Q: What does MS2 give for a (001)-oriented Ge1 O4 Ti1 surface (space group No. 88) (10.2 Å thick film) (remark: doubtful: it includes the strain energy of another functional's geometry)?
A: The surface energy is 0.4 J/m².

Task: estimate the DFT (PBEsol) result for the (110) surface of vacancy-ordered double perovskite Cs2PtBr6 (space group Fm-3m) (7.5 Å film).
Answer: surface energy 0.1 J/m²